Simulation summary

tetragonal Cs3ZnCl5 (I4/mcm), +3% strain along [110], no Poisson relaxation by DFT (PBEsol) => energy relative to the unstrained structure 1.595 meV atom⁻¹, applied uniaxial stress (σ > 0 for tension) 0.608 GPa
rhombohedral BiSbTe3 (R3m), +1.5% [1-100] uniaxial strain by PBE+D3(BJ) => energy relative to the unstrained structure 1.121 meV atom⁻¹, applied uniaxial stress (σ > 0 for tension) 0.739 GPa
A15 Mo3Ga (Pm-3n), +2.4% biaxial strain in the (110) plane by PET-OMAD-S (machine-learned potential) => energy relative to the unstrained structure 20.73 meV atom⁻¹, average of the two in-plane principal stresses (tension taken as positive) 9.134 GPa
Hf2ZrGeSi2N8 (C2), +1% uniaxial strain along [010] by PET-OMAD-S (machine-learned potential) => energy relative to the unstrained structure 0.568 meV atom⁻¹, applied uniaxial stress (σ > 0 for tension) 1.591 GPa
monoclinic Mg3Al4 (C2/m), +2% biaxial strain in (001), no Poisson relaxation by r2SCAN meta-GGA (remark: doubtful: it includes the strain energy of another functional's geometry) => energy relative to the unstrained structure -0.742 meV atom⁻¹
delafossite CuTaN2 (R-3m), -3% [1-100] uniaxial strain by PET-OMAD-S (machine-learned potential) => energy relative to the unstrained structure 9.151 meV atom⁻¹, applied uniaxial stress (σ > 0 for tension) -8.352 GPa
GeSi4C5 (I-4m2), +2.4% uniaxial strain along [110], other dimensions held by WC (remark: doubtful: it includes the strain energy of another functional's geometry) => energy relative to the unstrained structure 5.305 meV atom⁻¹
hexagonal CdS, +1% [11-20] uniaxial strain by Stillinger-Weber (force field) => energy relative to the unstrained structure 0.800 meV atom⁻¹, applied uniaxial stress (σ > 0 for tension) 1.028 GPa
trigonal PbSiCl6 (P312), under +1.5% shear between [11-20] and [0001] by PBE+D3(BJ) => energy relative to the unstrained structure 0.006 meV atom⁻¹, shear stress σ_s 0.004 GPa
monoclinic InGaP2 (Cm), +1.5% [100] uniaxial strain by PET-OMat-S (machine-learned potential) => energy relative to the unstrained structure 1.733 meV atom⁻¹, applied uniaxial stress (σ > 0 for tension) 1.533 GPa
orthorhombic SiGe (Imm2), +1.6% [100] uniaxial strain by PET-MAD-S 1.6 (machine-learned potential) => energy relative to the unstrained structure 2.067 meV atom⁻¹, applied uniaxial stress (σ > 0 for tension) 1.912 GPa
monoclinic Ni2Pt2GeSi3 (Pm), +0.8% [010] uniaxial strain by RPBE => energy relative to the unstrained structure 0.336 meV atom⁻¹, applied uniaxial stress (σ > 0 for tension) 0.837 GPa
SiO2 (P6222), +1.5% uniaxial strain along [1-100] by DFT (PBEsol) => energy relative to the unstrained structure 1.165 meV atom⁻¹, applied uniaxial stress (σ > 0 for tension) 1.905 GPa
monoclinic CoPd3Si4 (Pm), under biaxial strain of -1.2% in the (001) plane by PET-MAD-S 1.6 (machine-learned potential) => energy relative to the unstrained structure 3.149 meV atom⁻¹, average of the two in-plane principal stresses (tension taken as positive) -3.046 GPa
tetragonal Sc3InN4 (I4/mmm), under biaxial strain of +1% in the (001) plane by PET-MAD-S 1.6 (machine-learned potential) => energy relative to the unstrained structure 2.580 meV atom⁻¹, average of the two in-plane principal stresses (tension taken as positive) 3.506 GPa
ZrSi2O6 (C2), +2% uniaxial strain along [100] by WC => energy relative to the unstrained structure 1.354 meV atom⁻¹, applied uniaxial stress (σ > 0 for tension) 1.496 GPa